Relaxed structures from a DFT study of a Si vacancy near the interface of SiO2 on Si(001) (model 3)

They can include metastable forms and reference structures, such as a clean host or a free molecule. Learned potentials proposed many of the starting structures, and made any amorphous part.

A periodic cell (H6O69Si132, charge +1, net moment 1 μB), relaxed in r2SCAN:
207
Lattice="10.8886 0 0 0 10.8886 0 0.5359 0.1607 30.0152" pbc="T T T"
O 2.814 8.183 0.148
O 8.326 2.688 0.248
Si 4.4 4.1 0.631
Si 1.661 7.092 0.604
Si 3.935 9.306 0.614
Si 1.279 1.282 0.721
Si 9.139 9.083 0.734
Si 7.25 1.55 0.771
Si 9.436 3.76 0.835
Si 7.45 7.36 0.762
Si 2.815 5.397 1.845
Si 5.574 8.191 1.936
Si 2.824 0.016 1.964
Si 8.316 5.5 1.967
Si 0.087 8.19 1.965
Si 5.671 2.753 2.051
Si 8.296 10.824 2.091
Si 0.041 2.606 2.188
Si 4.223 1.366 3.323
Si 1.488 4.074 3.324
Si 4.216 6.741 3.258
Si 1.452 9.546 3.344
Si 6.976 4.139 3.399
Si 9.71 6.77 3.373
Si 6.838 9.544 3.405
Si 9.626 1.241 3.517
Si 2.843 8.124 4.633
Si 2.851 2.716 4.689
Si 0.153 5.411 4.736
Si 5.541 5.437 4.72
Si 8.271 8.14 4.688
Si 8.282 2.706 4.758
Si 0.137 10.818 4.817
Si 5.524 10.904 4.761
Si 1.498 1.351 6.082
Si 6.907 1.359 6.114
Si 9.671 4.045 6.092
Si 4.196 4.063 6.089
Si 1.508 6.787 6.07
Si 6.914 6.788 6.069
Si 4.166 9.487 6.055
Si 9.621 9.463 6.112
Si 8.274 5.403 7.413
Si 5.546 8.145 7.425
Si 11.004 8.11 7.444
Si 2.828 10.853 7.429
Si 5.55 2.706 7.464
Si 11.016 2.681 7.456
Si 2.836 5.423 7.459
Si 8.273 10.858 7.459
Si 4.193 1.313 8.789
Si 9.647 1.326 8.825
Si 1.475 4.037 8.82
Si 6.935 4.055 8.813
Si 9.631 6.741 8.782
Si 4.201 6.792 8.819
Si 1.457 9.507 8.792
Si 6.899 9.489 8.805
Si 8.27 8.099 10.134
Si 2.853 2.666 10.161
Si 8.279 2.68 10.19
Si 5.573 5.418 10.161
Si 10.953 5.368 10.154
Si 2.823 8.174 10.165
Si 11 10.843 10.188
Si 5.537 10.851 10.16
Si 1.425 6.771 11.437
Si 1.504 1.307 11.54
Si 6.89 1.308 11.522
Si 4.238 4.023 11.501
Si 6.925 6.767 11.545
Si 9.601 9.462 11.499
Si 9.621 4.033 11.59
Si 4.174 9.535 11.564
Si 2.827 5.424 12.738
Si 10.938 8.06 12.838
Si 5.568 2.667 12.917
Si 11.044 2.66 12.891
Si 5.565 8.151 12.878
Si 8.209 10.78 12.855
Si 8.204 5.367 12.968
Si 2.864 10.906 12.997
Si 9.631 1.229 14.12
Si 4.178 6.736 14.095
Si 1.576 4.09 14.162
Si 1.433 9.389 14.156
Si 9.557 6.777 14.28
Si 6.85 9.492 14.323
Si 4.213 1.442 14.411
Si 6.881 3.98 14.381
Si 10.982 5.323 15.485
Si 2.936 8.119 15.508
Si 10.956 10.725 15.476
Si 8.384 2.569 15.575
Si 3.221 3.261 15.667
Si 8.166 8.071 15.692
Si 5.572 10.928 15.75
Si 5.307 4.597 16.106
O 1.143 0.877 16.172
Si 1.431 6.796 16.631
O 5.609 6.102 16.729
Si 10.124 3.6 16.785
Si 4.017 9.605 16.937
Si 9.413 9.64 16.912
Si 7.321 1.07 17.06
O 2.464 2.85 17.113
Si 0.994 2.11 17.221
O 5.644 3.65 17.406
Si 6.817 7.061 17.391
O 8.381 10.782 17.455
H 2.995 10.454 17.607
H 9.763 4.045 18.141
O 1.054 7.179 18.143
O 10.017 8.939 18.262
O 7.031 1.823 18.488
Si 5.405 8.572 18.473
O 0.556 1.411 18.616
Si 6.468 3.322 18.758
O 7.655 4.409 19.012
O 9.586 6.407 19.013
Si 10.628 7.644 19.012
Si 8.004 5.996 19.206
O 6.035 9.862 19.266
O 4.738 7.578 19.6
O 5.505 3.333 20.036
Si 10.96 1.292 20.159
O 9.352 1.148 20.415
O 11.146 8.119 20.455
O 4.696 0.879 20.62
Si 5.666 10.487 20.724
O 0.727 10.797 20.728
O 0.532 2.664 20.845
O 7.722 6.385 20.759
O 3.119 2.93 21.007
Si 4.637 2.436 21.069
Si 4.558 7.759 21.211
O 1.577 5.028 21.442
Si 10.966 9.454 21.376
O 7.05 10.957 21.385
O 9.364 9.682 21.532
Si 8.631 0.242 21.57
O 3.042 7.329 21.555
O 4.898 9.314 21.554
Si 1.711 3.404 21.653
O 5.541 6.8 22.05
Si 7.023 6.181 22.214
Si 2.341 6.118 22.37
O 5.266 2.606 22.546
O 6.991 4.607 22.602
O 0.774 9.198 22.796
O 8.854 0.901 23.022
O 3.492 5.262 23.119
O 1.505 2.925 23.172
O 7.759 6.996 23.395
Si 6.22 3.495 23.504
O 1.373 6.738 23.494
H 1.98 3.34 23.901
Si 0.686 8.113 23.992
O 7.218 2.507 24.294
O 10.052 7.776 24.319
Si 8.131 1.178 24.44
O 5.338 4.274 24.618
Si 3.953 5.096 24.654
Si 8.617 7.227 24.749
O 7.228 10.776 24.881
O 2.761 4.215 25.323
O 4.123 6.543 25.333
O 1.401 8.708 25.288
O 9.32 1.455 25.496
O 8.743 5.807 25.531
O 7.976 8.358 25.719
O 5.46 8.826 25.714
Si 6.904 9.558 25.915
H 2.907 10.631 25.952
O 0.765 2.686 26.157
Si 4.579 7.652 26.426
Si 2.195 9.461 26.476
Si 10.162 2.225 26.632
Si 2.04 3.561 26.619
O 9.365 3.596 26.996
Si 8.979 5.174 27.006
O 3.273 8.373 27.056
O 3.123 2.605 27.334
O 5.284 4.159 27.416
O 6.937 10.201 27.406
O 1.637 4.772 27.598
O 5.433 6.841 27.551
O 1.14 9.953 27.602
O 5.384 1.448 27.735
O 10.187 6.017 27.712
O 10.351 1.161 27.849
O 7.611 5.338 27.842
Si 4.573 2.817 28.009
Si 6.029 5.439 28.109
Si 6.153 0.227 28.484
Si 0.583 5.514 28.567
Si 11.023 10.758 28.579
O 9.916 9.724 29.175
O 1.378 6.717 29.294
H 7.698 7.282 29.345
O 5.099 10.179 29.289
O 7.212 0.91 29.488
O 4.417 3.101 29.598
O 10.921 4.433 29.628
H 2.349 2.379 29.744
O 5.767 5.345 29.715
O 0.914 0.352 29.909

A periodic cell (H6O69Si132, charge +1, net moment 1 μB), relaxed in r2SCAN:
207
Lattice="10.8886 0 0 0 10.8886 0 0.5359 0.1607 30.0152" pbc="T T T"
O 8.339 2.643 0.249
O 2.828 8.132 0.155
Si 4.371 4.071 0.636
Si 1.673 7.049 0.626
Si 3.941 9.26 0.628
Si 1.283 1.218 0.708
Si 9.142 9.041 0.726
Si 7.249 1.518 0.773
Si 9.454 3.707 0.84
Si 7.457 7.316 0.763
Si 2.812 5.354 1.875
Si 5.583 8.139 1.943
Si 5.662 2.715 2.039
Si 8.329 5.452 1.96
Si 0.089 8.149 1.966
Si 2.824 10.854 1.969
Si 8.296 10.779 2.085
Si 0.053 2.542 2.186
Si 4.23 1.314 3.32
Si 1.492 4.011 3.334
Si 4.231 6.689 3.275
Si 1.458 9.494 3.35
Si 6.984 4.089 3.387
Si 9.72 6.718 3.371
Si 6.849 9.491 3.406
Si 9.634 1.182 3.517
Si 2.852 8.074 4.638
Si 2.861 2.655 4.695
Si 8.288 2.653 4.749
Si 0.159 5.354 4.737
Si 5.563 5.377 4.727
Si 8.282 8.084 4.688
Si 0.144 10.761 4.824
Si 5.531 10.85 4.757
Si 1.511 1.287 6.091
Si 6.918 1.301 6.106
Si 4.217 3.992 6.088
Si 9.679 3.987 6.09
Si 1.521 6.728 6.067
Si 6.937 6.729 6.077
Si 4.179 9.431 6.059
Si 9.633 9.4 6.116
Si 8.295 5.341 7.426
Si 2.865 5.365 7.442
Si 11.015 8.042 7.447
Si 5.561 8.084 7.424
Si 2.84 10.786 7.441
Si 8.281 10.801 7.45
Si 0.14 2.626 7.453
Si 5.561 2.627 7.473
Si 4.211 1.229 8.815
Si 9.656 1.264 8.813
Si 1.512 3.982 8.794
Si 6.94 3.991 8.808
Si 4.222 6.725 8.817
Si 9.665 6.669 8.804
Si 1.472 9.427 8.798
Si 6.915 9.428 8.8
Si 8.282 8.041 10.124
Si 2.875 2.623 10.15
Si 8.284 2.618 10.176
Si 11.03 5.308 10.161
Si 5.59 5.352 10.168
Si 2.834 8.081 10.17
Si 5.54 10.738 10.192
Si 11.014 10.781 10.167
Si 6.896 1.237 11.508
Si 1.528 1.251 11.496
Si 4.24 3.979 11.519
Si 9.676 3.955 11.538
Si 1.505 6.671 11.508
Si 6.951 6.702 11.539
Si 9.634 9.385 11.479
Si 4.183 9.385 11.607
Si 10.987 8.011 12.828
Si 8.219 10.697 12.813
Si 5.576 2.621 12.906
Si 11.05 2.566 12.859
Si 2.887 5.334 12.878
Si 8.322 5.349 12.894
Si 2.86 10.845 12.943
Si 5.528 7.945 12.954
Si 9.633 1.135 14.088
Si 1.47 9.362 14.139
Si 7.017 3.939 14.2
Si 1.512 3.971 14.193
Si 6.799 9.432 14.233
Si 9.673 6.702 14.287
Si 4.201 1.359 14.361
Si 4.256 6.53 14.418
Si 8.438 2.585 15.466
Si 2.889 8.114 15.489
Si 8.201 8.086 15.525
Si 10.968 10.656 15.475
Si 11.104 5.349 15.578
Si 3.095 3.017 15.68
Si 5.583 10.876 15.672
O 1.115 0.785 16.22
Si 4.259 4.951 16.378
Si 10.13 3.59 16.747
Si 1.784 6.593 16.828
Si 9.284 9.725 16.83
Si 7.246 1.193 16.889
Si 4.172 9.46 16.901
O 2.425 2.652 17.185
Si 0.913 2.026 17.252
O 3.067 5.661 17.311
O 5.514 4.591 17.39
O 8.311 10.906 17.446
Si 7.731 7.653 17.776
H 3.273 10.286 17.763
O 6.675 2.204 18.061
H 9.637 3.931 18.096
O 1.012 7.325 18.089
O 9.413 8.538 18.181
Si 5.71 8.694 18.491
O 0.398 1.34 18.627
Si 6.25 3.702 18.551
O 7.574 4.551 19.003
Si 10.618 7.592 19.004
O 6.016 10.126 19.226
O 9.831 6.207 19.295
Si 8.197 5.994 19.384
O 5.158 7.643 19.632
O 5.294 3.531 19.83
Si 10.836 1.469 20.175
O 11.087 8.425 20.283
O 9.225 1.378 20.44
O 4.584 1.054 20.539
O 0.461 2.903 20.672
Si 5.583 10.696 20.684
O 0.579 0.146 20.893
O 7.854 6.381 20.907
Si 4.559 2.622 20.955
O 3.033 3.07 21.042
Si 4.738 7.872 21.196
Si 10.794 9.627 21.341
O 6.924 0.335 21.395
O 1.576 5.229 21.355
O 3.218 7.372 21.407
O 9.178 9.821 21.357
Si 8.514 0.408 21.548
O 4.886 9.467 21.489
Si 1.605 3.603 21.571
O 5.696 7.021 22.177
Si 2.432 6.254 22.277
O 5.318 2.782 22.368
Si 7.13 6.294 22.356
O 7.013 4.742 22.781
O 0.473 9.258 22.781
O 8.831 0.914 23.04
O 1.252 3.154 23.073
O 3.508 5.334 23.063
O 1.508 6.954 23.385
Si 6.186 3.541 23.496
O 7.97 7.104 23.464
H 1.741 3.496 23.83
Si 0.736 8.229 23.993
O 7.135 2.487 24.259
Si 8.081 1.186 24.448
O 5.219 4.193 24.615
Si 3.888 5.097 24.615
O 10.252 7.704 24.619
Si 8.739 7.258 24.881
O 7.201 10.767 24.879
O 1.594 8.975 25.115
O 2.647 4.252 25.244
O 4.111 6.515 25.333
O 9.25 1.482 25.515
O 8.726 5.811 25.616
O 5.505 8.765 25.695
O 8.061 8.414 25.79
Si 6.916 9.552 25.93
O 0.732 2.663 26.133
H 3.038 10.744 26.166
Si 4.586 7.625 26.415
Si 2.268 9.536 26.476
Si 10.137 2.21 26.646
Si 2 3.565 26.568
O 3.28 8.37 27.02
O 9.367 3.583 27.051
Si 8.968 5.156 27.08
O 3.119 2.632 27.258
O 5.288 4.145 27.414
O 6.903 10.205 27.41
O 1.6 4.763 27.56
O 5.427 6.82 27.552
O 1.11 9.906 27.55
O 10.345 1.121 27.836
O 5.336 1.431 27.753
O 10.163 6.005 27.796
O 7.597 5.305 27.906
Si 4.543 2.817 27.993
Si 6.011 5.421 28.131
Si 6.122 0.219 28.497
Si 0.587 5.477 28.592
Si 11.018 10.71 28.558
O 9.914 9.678 29.162
O 1.407 6.663 29.312
H 7.695 7.251 29.347
O 5.089 10.151 29.304
O 7.197 0.899 29.483
O 4.358 3.109 29.577
O 10.96 4.367 29.64
H 2.35 2.309 29.725
O 5.725 5.334 29.73
O 0.928 0.288 29.88

A periodic cell (H6O69Si132, charge +1, net moment 1 μB), relaxed in r2SCAN:
207
Lattice="10.8886 0 0 0 10.8886 0 0.5359 0.1607 30.0152" pbc="T T T"
O 2.817 8.161 0.159
O 8.331 2.67 0.255
Si 4.386 4.098 0.64
Si 1.659 7.075 0.614
Si 3.934 9.289 0.623
Si 1.278 1.26 0.717
Si 9.137 9.074 0.737
Si 7.246 1.54 0.776
Si 9.443 3.744 0.833
Si 7.454 7.346 0.77
Si 2.812 5.385 1.867
Si 5.578 8.174 1.945
Si 8.325 5.484 1.969
Si 0.086 8.178 1.971
Si 2.821 10.886 1.97
Si 5.668 2.744 2.052
Si 8.295 10.811 2.098
Si 0.048 2.589 2.188
Si 4.228 1.345 3.325
Si 1.492 4.05 3.337
Si 4.226 6.723 3.274
Si 6.985 4.121 3.4
Si 9.718 6.75 3.379
Si 1.457 9.527 3.352
Si 6.844 9.523 3.414
Si 9.634 1.224 3.52
Si 2.852 8.109 4.645
Si 2.86 2.69 4.698
Si 0.163 5.392 4.747
Si 5.56 5.414 4.732
Si 8.28 8.118 4.697
Si 8.292 2.689 4.763
Si 0.144 10.8 4.824
Si 5.53 10.884 4.767
Si 1.512 1.322 6.097
Si 6.919 1.337 6.115
Si 4.214 4.03 6.092
Si 9.684 4.024 6.102
Si 1.525 6.767 6.078
Si 6.934 6.764 6.087
Si 9.636 9.439 6.118
Si 4.178 9.466 6.069
Si 8.301 5.382 7.438
Si 5.557 8.118 7.439
Si 0.145 2.662 7.467
Si 5.562 2.67 7.476
Si 2.868 5.402 7.456
Si 11.02 8.089 7.456
Si 2.838 10.824 7.452
Si 8.285 10.835 7.459
Si 4.209 1.277 8.815
Si 9.666 1.293 8.825
Si 1.512 4.021 8.811
Si 6.943 4.03 8.813
Si 9.668 6.721 8.811
Si 4.224 6.756 8.838
Si 1.48 9.463 8.818
Si 6.919 9.464 8.808
Si 8.284 8.083 10.144
Si 2.881 2.667 10.167
Si 8.287 2.655 10.18
Si 5.611 5.392 10.189
Si 11.036 5.369 10.172
Si 2.837 8.109 10.197
Si 5.534 10.783 10.186
Si 11.019 10.813 10.194
Si 1.541 1.288 11.512
Si 6.912 1.26 11.501
Si 4.25 4.03 11.534
Si 9.685 3.996 11.528
Si 9.634 9.417 11.509
Si 1.503 6.711 11.553
Si 6.965 6.742 11.572
Si 4.207 9.418 11.606
Si 8.215 10.74 12.842
Si 5.559 2.63 12.912
Si 11.065 2.64 12.851
Si 2.915 5.383 12.92
Si 8.373 5.419 12.948
Si 10.953 8.027 12.879
Si 2.872 10.853 12.938
Si 5.566 8.019 12.984
Si 9.645 1.218 14.044
Si 7.19 3.796 14.089
Si 1.441 9.412 14.128
Si 1.538 4.015 14.208
Si 6.88 9.435 14.305
Si 4.236 1.327 14.37
Si 4.292 6.609 14.434
Si 9.686 6.734 14.431
Si 10.896 10.703 15.447
Si 2.844 8.186 15.521
Si 8.484 2.592 15.579
Si 3.085 2.966 15.625
Si 0.321 5.375 15.663
Si 8.162 8.062 15.724
Si 5.608 10.865 15.703
O 1.055 0.833 16.19
Si 4.915 5.715 16.727
Si 10.187 3.642 16.822
Si 1.943 6.59 16.946
Si 3.997 9.652 16.921
Si 9.363 9.678 16.93
Si 7.283 1.12 16.954
O 2.461 2.663 17.142
Si 0.938 2.04 17.271
O 5.479 4.259 17.287
O 3.376 5.842 17.364
Si 6.759 7.151 17.424
O 8.352 10.867 17.485
H 3.05 10.611 17.551
O 6.76 2.091 18.165
H 9.686 3.973 18.169
O 10.112 8.967 18.195
O 1.161 7.106 18.28
Si 5.383 8.67 18.486
O 0.487 1.338 18.649
Si 6.289 3.597 18.561
O 7.57 4.531 18.947
O 9.568 6.468 18.94
Si 10.687 7.654 18.97
Si 7.985 6.103 19.186
O 6.009 9.97 19.266
O 4.77 7.667 19.637
O 5.336 3.485 19.847
Si 10.889 1.326 20.193
O 9.276 1.213 20.431
O 11.087 8.16 20.448
O 4.658 1 20.532
Si 5.605 10.602 20.71
O 0.476 2.733 20.801
O 7.737 6.454 20.754
O 0.635 10.848 20.815
Si 4.586 2.564 20.953
O 3.054 3.003 20.989
Si 4.565 7.863 21.24
O 6.971 0.189 21.406
O 1.542 5.107 21.431
Si 10.857 9.472 21.376
O 4.83 9.441 21.549
O 9.247 9.701 21.468
Si 8.562 0.282 21.569
Si 1.646 3.477 21.624
O 3.059 7.39 21.571
O 5.59 6.957 22.099
Si 7.058 6.286 22.221
O 5.292 2.738 22.394
Si 2.335 6.175 22.36
O 6.994 4.717 22.622
O 0.614 9.21 22.816
O 8.846 0.873 23.04
O 1.419 2.996 23.14
O 3.482 5.3 23.099
Si 6.211 3.555 23.442
O 7.866 7.068 23.382
O 1.381 6.792 23.497
H 1.906 3.393 23.87
Si 0.689 8.151 24.025
O 7.186 2.524 24.209
Si 8.091 1.198 24.428
O 10.12 7.754 24.53
O 5.302 4.257 24.585
Si 3.93 5.1 24.633
Si 8.632 7.251 24.797
O 7.174 10.81 24.888
O 1.506 8.82 25.224
O 2.731 4.22 25.296
O 4.115 6.531 25.344
O 9.261 1.49 25.502
O 8.673 5.817 25.569
O 7.954 8.393 25.725
O 5.434 8.83 25.713
Si 6.87 9.579 25.913
O 0.742 2.684 26.147
H 2.977 10.681 26.087
Si 4.569 7.646 26.43
Si 2.228 9.491 26.499
Si 10.138 2.23 26.63
Si 2.017 3.567 26.596
O 9.36 3.605 27.016
Si 8.955 5.177 27.032
O 3.264 8.359 27.075
O 3.105 2.623 27.323
O 5.271 4.164 27.42
O 6.907 10.211 27.409
O 1.611 4.782 27.572
O 5.438 6.844 27.551
O 1.116 9.932 27.595
O 10.165 6.025 27.732
O 10.336 1.149 27.834
O 5.356 1.453 27.754
O 7.6 5.32 27.892
Si 4.55 2.827 28.01
Si 6.015 5.441 28.122
Si 6.131 0.231 28.493
Si 0.571 5.508 28.565
Si 11.008 10.749 28.57
O 9.903 9.718 29.178
O 1.377 6.697 29.306
O 5.087 10.174 29.303
H 7.7 7.271 29.354
O 7.199 0.906 29.494
O 4.39 3.113 29.6
O 10.923 4.413 29.622
H 2.356 2.352 29.742
O 5.736 5.355 29.727
O 0.904 0.343 29.899

A periodic cell (H6O69Si132, charge +1, net moment 1 μB), relaxed in r2SCAN:
207
Lattice="10.8886 0 0 0 10.8886 0 0.5359 0.1607 30.0152" pbc="T T T"
O 2.811 8.153 0.159
O 8.327 2.662 0.251
Si 4.373 4.089 0.63
Si 1.655 7.065 0.611
Si 3.927 9.281 0.625
Si 1.268 1.25 0.712
Si 9.129 9.064 0.726
Si 7.239 1.533 0.771
Si 9.44 3.734 0.831
Si 7.444 7.337 0.762
Si 2.805 5.376 1.865
Si 5.57 8.164 1.944
Si 5.657 2.736 2.043
Si 8.316 5.475 1.962
Si 0.076 8.169 1.963
Si 2.811 10.877 1.968
Si 8.287 10.801 2.089
Si 0.042 2.579 2.186
Si 4.218 1.338 3.32
Si 1.484 4.042 3.334
Si 4.216 6.713 3.271
Si 1.445 9.516 3.346
Si 6.974 4.113 3.391
Si 9.708 6.743 3.372
Si 6.837 9.516 3.409
Si 9.624 1.213 3.514
Si 2.84 8.1 4.639
Si 2.851 2.682 4.696
Si 0.151 5.384 4.741
Si 5.55 5.404 4.729
Si 8.271 8.111 4.692
Si 8.279 2.68 4.754
Si 0.133 10.789 4.82
Si 5.52 10.876 4.761
Si 1.5 1.313 6.09
Si 6.908 1.329 6.11
Si 4.204 4.021 6.092
Si 9.67 4.016 6.093
Si 1.512 6.758 6.073
Si 6.923 6.757 6.08
Si 9.625 9.43 6.117
Si 4.166 9.458 6.061
Si 8.287 5.373 7.429
Si 5.546 8.112 7.431
Si 2.826 10.814 7.445
Si 5.551 2.658 7.477
Si 11.02 2.654 7.458
Si 2.855 5.396 7.453
Si 11.01 8.079 7.454
Si 8.272 10.829 7.456
Si 4.196 1.26 8.813
Si 9.653 1.289 8.818
Si 1.499 4.009 8.803
Si 6.931 4.024 8.809
Si 9.652 6.709 8.802
Si 4.212 6.755 8.83
Si 1.47 9.456 8.814
Si 6.904 9.458 8.804
Si 8.269 8.074 10.133
Si 2.864 2.65 10.16
Si 8.277 2.652 10.177
Si 5.589 5.383 10.179
Si 11.02 5.357 10.162
Si 2.832 8.111 10.197
Si 5.519 10.769 10.192
Si 11.006 10.808 10.187
Si 1.528 1.274 11.513
Si 6.899 1.256 11.494
Si 4.228 4.018 11.522
Si 9.677 3.985 11.53
Si 1.49 6.704 11.527
Si 9.619 9.411 11.494
Si 6.942 6.736 11.556
Si 4.194 9.411 11.631
Si 8.196 10.728 12.828
Si 5.545 2.628 12.906
Si 11.051 2.622 12.858
Si 2.884 5.371 12.895
Si 8.349 5.421 12.923
Si 10.956 8.029 12.851
Si 5.556 7.993 13.002
Si 2.857 10.856 12.963
Si 9.634 1.182 14.04
Si 7.183 3.799 14.071
Si 1.438 9.384 14.14
Si 1.516 4.001 14.21
Si 6.862 9.441 14.306
Si 4.218 1.348 14.389
Si 4.268 6.559 14.428
Si 9.672 6.745 14.377
Si 8.466 2.572 15.55
Si 2.841 8.126 15.51
Si 10.912 10.7 15.46
Si 11.13 5.368 15.624
Si 3.097 3.012 15.669
Si 8.24 8.126 15.681
Si 5.587 10.864 15.715
O 1.087 0.864 16.13
Si 4.31 4.908 16.372
Si 10.158 3.621 16.802
Si 1.837 6.563 16.91
Si 4.008 9.576 16.901
Si 7.268 1.137 16.957
Si 9.388 9.72 16.964
O 2.443 2.65 17.177
Si 0.927 2.029 17.253
O 5.552 4.446 17.343
O 3.151 5.636 17.302
Si 7.043 7.276 17.484
O 8.35 10.897 17.498
H 3.06 10.502 17.584
O 6.754 2.161 18.132
H 9.646 3.952 18.144
O 10.068 8.957 18.238
O 1.171 7.162 18.263
Si 5.423 8.608 18.444
O 0.444 1.288 18.603
Si 6.309 3.668 18.577
O 7.602 4.562 19.005
Si 10.72 7.675 19.01
O 9.682 6.422 19.057
Si 8.082 6.115 19.249
O 5.974 9.965 19.204
O 4.841 7.612 19.613
O 5.331 3.511 19.84
Si 10.889 1.338 20.162
O 9.281 1.226 20.423
O 4.675 1.009 20.502
O 11.159 8.21 20.466
O 0.495 2.764 20.707
Si 5.605 10.593 20.656
O 7.784 6.476 20.803
O 0.658 10.895 20.83
Si 4.6 2.567 20.942
O 3.066 2.996 21.004
Si 4.592 7.846 21.205
O 6.982 0.158 21.347
O 1.556 5.121 21.381
Si 10.893 9.514 21.394
Si 8.563 0.284 21.55
O 3.08 7.385 21.523
O 4.834 9.431 21.497
O 9.279 9.717 21.465
Si 1.641 3.493 21.579
O 5.598 6.955 22.1
Si 7.067 6.293 22.248
Si 2.342 6.186 22.319
O 5.322 2.731 22.376
O 7.005 4.723 22.643
O 0.63 9.258 22.844
O 8.812 0.884 23.022
O 1.351 3.022 23.089
O 3.472 5.307 23.079
Si 6.211 3.554 23.444
O 1.381 6.813 23.444
O 7.845 7.083 23.421
H 1.839 3.397 23.83
Si 0.697 8.157 24.017
O 7.175 2.526 24.23
Si 8.078 1.195 24.425
O 10.128 7.748 24.513
O 5.278 4.249 24.572
Si 3.911 5.098 24.614
Si 8.643 7.257 24.816
O 7.17 10.803 24.886
O 1.515 8.784 25.237
O 2.707 4.219 25.271
O 4.1 6.524 25.337
O 9.259 1.479 25.49
O 8.682 5.82 25.58
O 5.451 8.806 25.697
O 7.984 8.405 25.751
Si 6.876 9.572 25.914
O 0.738 2.67 26.128
H 2.972 10.672 26.074
Si 4.575 7.633 26.419
Si 2.236 9.478 26.5
Si 10.136 2.217 26.618
Si 2.008 3.561 26.576
O 9.363 3.594 27.011
Si 8.957 5.166 27.037
O 3.285 8.36 27.078
O 3.101 2.62 27.3
O 5.272 4.152 27.411
O 6.894 10.205 27.408
O 5.445 6.829 27.537
O 1.601 4.768 27.559
O 1.125 9.921 27.599
O 10.16 6.014 27.746
O 10.338 1.135 27.821
O 5.341 1.442 27.752
O 7.6 5.299 27.896
Si 4.54 2.82 27.999
Si 6.014 5.426 28.116
Si 6.121 0.225 28.492
Si 0.572 5.493 28.565
Si 11.006 10.737 28.564
O 9.898 9.705 29.167
O 1.384 6.682 29.3
H 7.684 7.264 29.347
O 5.081 10.169 29.307
O 7.192 0.904 29.487
O 4.37 3.111 29.588
O 10.931 4.398 29.625
H 2.346 2.336 29.731
O 5.726 5.346 29.719
O 0.888 0.333 29.9
